short-circuited TiN(111)/AlN(0001)/TiN(111) capacitor with a wurtzite film and Ti-terminated electrodes, 8 cation planes thick, rock-salt TiN strained to fit the film, abrupt single-domain model, with 2/3 N added for each outermost cation at its top interface, polarized away from the top interface by r2SCAN+rVV10 (remark: not checked against measurements) -> mean out-of-plane polar cation-anion offset in the bulk 0.59 Å